DFT results

[rev-vdW-DF2] Ag_5 on single-layer MoS2, unreacted on the surface (remark: the same calculation in r2SCAN+rVV10 missed its lab check; the flat form isn't level): energy of the heaped or upright form less the flat-lying form = -0.03 eV
[PBEsol] a 6-atom Sb cluster on bare TiN(100), unreacted with the surface (remark: the same calculation in r2SCAN+rVV10 missed its lab check): energy of the heaped or upright form less the flat-lying form = -0.07 eV
[PBEsol] cluster of 2 Mo atoms on the clean β-Si3N4(0001) surface, unreacted on the surface (remark: the same calculation in r2SCAN+rVV10 missed its lab check; an atom lies within the surface; the surface is metastable, as it has a lower form; the flat form isn't level): energy of the heaped or upright form less the flat-lying form = -0.62 eV
[HSE06+D3(BJ)//r2SCAN+rVV10] AlN(10-10)-supported Ta_4 cluster (bare support), unreacted on the surface (remark: the same calculation in r2SCAN+rVV10 missed its lab check; the program warned about an electronic state; the flat form isn't level): energy of the heaped or upright form less the flat-lying form = 1.28 eV
[PBEsol] a 4-atom Ti cluster on bare cubic TaN(100), distorted, unreacted with the surface (remark: the same calculation in r2SCAN+rVV10 missed its lab check; rests on an intact structure that is metastable against reacting with the surface; a soft, vacancy-free slab, unlike the real crystal): energy of the heaped or upright form less the flat-lying form = 3.13 eV
[r2SCAN+rVV10] a 5-atom Ru cluster on bare MgO(100), unreacted with the surface (remark: this method missed its lab check; the flat form isn't level): energy of the heaped or upright form less the flat-lying form = -1.97 eV
[PBEsol] cluster of 2 Ti atoms on Si(111) with each top Si atom bonded to one CH3, unreacted on the surface (remark: the same calculation in r2SCAN+rVV10 missed its lab check; may include a change of the surface itself; an atom lies within the surface; rests on an intact structure that is metastable against reacting with the surface; the flat form isn't level): energy of the heaped or upright form less the flat-lying form = 1.81 eV
[HSE06+D3(BJ)//r2SCAN+rVV10] Au_6 cluster on α-cristobalite SiO2(101) functionalized with F at 4.9 per nm², unreacted on the surface (remark: the same calculation in r2SCAN+rVV10 missed its lab check; the flat form isn't level): energy of the heaped or upright form less the flat-lying form = 0.06 eV
[RPBE] In ad-cluster of 4 atoms on Ru(0001), unreacted on the surface (remark: the same calculation in r2SCAN+rVV10 missed its lab check; a larger cell may hold a lower, longer shape): energy of the heaped or upright form less the flat-lying form = 0.81 eV
[rev-vdW-DF2] ZnO(10-10)-supported Ir_2 (clean surface, wurtzite phase), unreacted on the surface (remark: the same calculation in r2SCAN+rVV10 missed its lab check; rests on an intact structure that is metastable against reacting with the surface): energy of the heaped or upright form less the flat-lying form = 0.82 eV
[RPBE] 3-atom Bi cluster on clean W2N(001) in the tetragonal β-Mo2N structure type, unreacted on the surface (remark: the same calculation in r2SCAN+rVV10 missed its lab check; the surface is metastable, as it has a lower form): energy of the heaped or upright form less the flat-lying form = 2.94 eV
[RPBE] Au ad-cluster of 4 atoms on Cu(111), unreacted on the surface (remark: the same calculation in r2SCAN+rVV10 missed its lab check; a larger cell may hold a lower, longer shape): energy of the heaped or upright form less the flat-lying form = 0.44 eV
[HSE06+D3(BJ)//r2SCAN+rVV10] In_4 supported on hydroxylated α-Al2O3 (0001) with 15.3 bridging OH/nm², unreacted on the surface (remark: the same calculation in r2SCAN+rVV10 missed its lab check): energy of the heaped or upright form less the flat-lying form = 0.47 eV
[rev-vdW-DF2] a 5-atom Pt cluster on graphene, unreacted with the surface (remark: the same calculation in r2SCAN+rVV10 missed its lab check; the flat form may be barely stable, or a saddle): energy of the heaped or upright form less the flat-lying form = -1.67 eV
[RPBE] a 6-atom Sb cluster on Ta(110), unreacted with the surface (remark: the same calculation in r2SCAN+rVV10 missed its lab check): energy of the heaped or upright form less the flat-lying form = 4.40 eV
[r2SCAN+rVV10] cluster of 5 Sn atoms on the clean β-Mo2N(001) surface, unreacted on the surface (remark: this method missed its lab check; the slab's magnetism may be an artefact): energy of the heaped or upright form less the flat-lying form = 0.90 eV
[PBEsol] Cu_4 cluster on the clean α-MoO3(010) surface, unreacted on the surface (remark: the same calculation in r2SCAN+rVV10 missed its lab check; may include a change of the surface itself): energy of the heaped or upright form less the flat-lying form = -0.87 eV
[PBEsol] Bi_4/m-HfO2(-111) (clean surface), unreacted on the surface (remark: the same calculation in r2SCAN+rVV10 missed its lab check): energy of the heaped or upright form less the flat-lying form = -0.92 eV
[PBEsol] Ta_3 on single-layer WS2, unreacted on the surface (remark: the same calculation in r2SCAN+rVV10 missed its lab check; rests on an intact structure that is metastable against reacting with the surface): energy of the heaped or upright form less the flat-lying form = 1.44 eV
[rev-vdW-DF2] Ag_n cluster (n = 6) on a 4H-SiC(0001) slab with all top Si atoms singly H-terminated, unreacted on the surface (remark: the same calculation in r2SCAN+rVV10 missed its lab check; a larger cell may hold a lower, longer shape): energy of the heaped or upright form less the flat-lying form = 0.07 eV
[RPBE] Au ad-cluster of 6 atoms on Ti(0001), unreacted on the surface (remark: the same calculation in r2SCAN+rVV10 missed its lab check; the slab's magnetism may be an artefact): energy of the heaped or upright form less the flat-lying form = 1.43 eV
[RPBE] TiC(100)-supported Ru_6 cluster (bare support), unreacted on the surface (remark: the same calculation in r2SCAN+rVV10 missed its lab check): energy of the heaped or upright form less the flat-lying form = 1.81 eV
[PBEsol] ZrN(100)-supported Ir_2 cluster (bare support), unreacted on the surface (remark: the same calculation in r2SCAN+rVV10 missed its lab check): energy of the heaped or upright form less the flat-lying form = 2.00 eV
[r2SCAN+rVV10] a 2-atom Pt cluster on bare GaN(10-10), unreacted with the surface (remark: this method missed its lab check): energy of the heaped or upright form less the flat-lying form = 1.77 eV